Calculated properties

Formula	Case	Functional	Result
the product complex of the gas-phase ligand exchange Cu(acac)2 + SiH2I2 → Cu(acac)I + SiH2IOC(CH3)(CHC(CH3)(O))	doublet; acac: acetylacetonate	ωB97X-D3(BJ)	Cu–O distance (bond broken in the reaction) 3.44 Å; Mayer bond order (MBO) of the Cu–O bond cleaved during the reaction 0.00; Si–I distance (bond broken in the reaction) 3.77 Å; Mayer bond order (MBO) of the Si–I bond cleaved during the reaction 0.06; d(Cu–I) for the bond formed by the reaction 2.52 Å; Mayer bond order of the new Cu–I bond made by the reaction 0.83
reactant complex of the gas-phase ligand exchange Cu(P(CH3)3)(acac) + SiH3N(CH3)2 → Cu(N(CH3)2)(P(CH3)3) + SiH3OC(CH3)(CHC(CH3)(O))	singlet; acac: acetylacetonate	ωB97X-D3(BJ)	Cu–O distance (bond broken in the reaction) 2.05 Å; Mayer bond order (MBO) of the Cu–O bond cleaved during the reaction 0.67; Si–N distance (bond broken in the reaction) 1.74 Å; Mayer bond order (MBO) of the Si–N bond cleaved during the reaction 0.98; d(Cu–N) for the bond formed by the reaction 2.18 Å; Mayer bond order of the new Cu–N bond made by the reaction 0.22